First-principles data

formula & space group & theory & ρ [g/cm^3] & formation energy with respect to competing phases [meV per atom] & E$_{coh}$ [eV per atom] \\
\hline
Ba2LuCuO4 & P4/mmm & r2SCAN & 6.45 & 1 & 5.67 \\